{"compound": "La₂Rh₃Ir₃B₄", "space_group": "P6/mmm, #191", "method": "r2SCAN", "net moment [μB/atom]": 0.00}
{"compound": "Fe₃VO₆", "space_group": "Cm, #8", "method": "r2SCAN+U+rVV10", "remark": "the magnetic order is undecided", "net moment [μB/atom]": 0.30}
{"compound": "C15 GdMn₂", "method": "r2SCAN+rVV10", "net moment [μB/atom]": 0.00, "expt.": "saturation moment per atom 0.933 μB (0 K)"}
{"compound": "Ba2TiO4", "space_group": "Cmcm", "method": "r2SCAN", "net moment [μB/atom]": 0.00}
{"compound": "La2Ni2Zn", "space_group": "Immm", "method": "r2SCAN", "net moment [μB/atom]": 0.00}
{"compound": "KSiF₅·H₂O", "space_group": "Cmme, #67", "method": "r2SCAN+rVV10", "net moment [μB/atom]": 0.00}
{"compound": "AgFe₂VO₆", "space_group": "Fdd2, #43", "method": "PBE", "net moment [μB/atom]": 0.00}
{"compound": "ZrCl3", "space_group": "P-1", "method": "r2SCAN+rVV10", "net moment [μB/atom]": 0.00}
{"compound": "ErAlO₃ perovskite", "method": "PBE", "remark": "4f moments left out", "net moment [μB/atom]": 0.00}
{"compound": "Tl4CaBr6", "space_group": "P4/mnc", "method": "r2SCAN+rVV10", "net moment [μB/atom]": 0.00}
{"compound": "pyrite FeS₂", "method": "r2SCAN", "net moment [μB/atom]": 0.00}
{"compound": "CsCoO₂", "space_group": "P1̄, #2", "method": "r2SCAN+U", "net moment [μB/atom]": 0.00}
{"compound": "VCoAs", "space_group": "Pnma, #62", "method": "LDA", "net moment [μB/atom]": 0.00}
{"compound": "Na₅Cd₄Pb₁₁", "space_group": "P4/mmm, #123", "method": "r2SCAN", "net moment [μB/atom]": 0.00}
{"compound": "CsMnP", "space_group": "P4/nmm", "method": "PBE", "net moment [μB/atom]": 0.00}
{"compound": "LiBF4", "space_group": "Cc", "method": "PBE0", "net moment [μB/atom]": 0.00}
{"compound": "Li4CoFe3O8", "space_group": "R-3m", "method": "r2SCAN+U", "net moment [μB/atom]": 0.00}
{"compound": "Sr₂PbSnS₄", "space_group": "P2/m, #10", "method": "r2SCAN+rVV10", "net moment [μB/atom]": 0.00}
{"compound": "BaPd₂H", "space_group": "Fd3̄m, #227", "method": "r2SCAN", "net moment [μB/atom]": 0.00}
{"compound": "V₂OF₅", "space_group": "P1, #1", "method": "r2SCAN+U", "net moment [μB/atom]": 0.38}
{"compound": "BaEu₂(BO₃)₂", "space_group": "C2, #5", "method": "r2SCAN", "net moment [μB/atom]": 1.27}
{"compound": "BaPt2Cd4", "space_group": "P42/mnm", "method": "r2SCAN", "net moment [μB/atom]": 0.00}
{"compound": "SmPtSb", "space_group": "F-43m", "method": "PBE", "remark": "4f moments left out", "net moment [μB/atom]": 0.00}
{"compound": "MnRuAl₂", "space_group": "Fm3̄m, #225", "method": "r2SCAN", "net moment [μB/atom]": 0.84}